zirconium(IV) carbide (ZrC) (No. 225), H_i diffusion, ignoring quantum-mechanical tunneling; r²SCAN + harmonic transition-state theory (remark: not checked against measurements; most of the impurity would be trapped at vacancies, so a measured diffusivity would be lower); ratio of deuterium's diffusivity to hydrogen's (100 °C) 0.24; ratio of deuterium's diffusivity to hydrogen's (400 °C) 0.45; ratio of deuterium's diffusivity to hydrogen's (800 °C) 0.58